compound, symmetry, functional, result
Cs2CaH4, I4/mmm, r2SCAN, V/N 23.4 Å3/atom
BaSr2Au2Sb2, Immm, PBE, magnetic moment 0.00 μ_B/atom
Pb2HgCrO6, P-1, r2SCAN, density ρ 7.53 g/cm³; energy relative to competing phases 15 meV atom⁻¹; atomization energy per atom 4.08 eV per atom
Li3B2Cl9, C2, r2SCAN+rVV10, heat of formation -1.50 eV per atom
CoMn2F6, C2/m, r2SCAN+U, density ρ 4.44 g/cm³; energy relative to competing phases 25 meV atom⁻¹
NaLaMgSb2, P21/m, r2SCAN, magnetic moment 0.00 μ_B/atom
Cu2(CO3)Br2, P2/c, r2SCAN+rVV10, heat of formation -0.84 eV per atom
ScBe2Ge2, P-3m1, r2SCAN, magnetic moment 0.00 μ_B/atom
BiAs3, R-3m, r2SCAN+rVV10, density ρ 6.87 g/cm³; energy relative to competing phases 28 meV atom⁻¹; atomization energy per atom 2.93 eV per atom; density of states at the Fermi level 0.12 per eV per atom
KAgZnF4, I4mm, HSE06, heat of formation -2.20 eV per atom
LaNiGa2, Cmmm, r2SCAN, heat of formation -0.67 eV per atom
GdLuAl6, Fm-3m, r2SCAN, V/N 18.6 Å3/atom